DFT results

A C substitutional on B in Al7BN8 (Cm) (alloy with ordered site occupancies) was studied in r²SCAN, where its closest carbon–nitrogen distance, charge state -2 equals 1.53 angstrom and its Δr(C) from the lattice site, q = -2 equals 0.92 angstrom.